Simulation summary

Compound	Symmetry	Method	Volume expansion upon Li insertion [%]	Average lithium insertion voltage [V]	Energy above the convex hull of competing phases when fully loaded with lithium [meV atom⁻¹]	Incorporated Li content x (atoms/f.u.)	Mean lithium binding energy at interstitial sites [eV]
NiTi(PO4)2	Pnnm	r2SCAN+U	3.7	2.91	39	1	2.91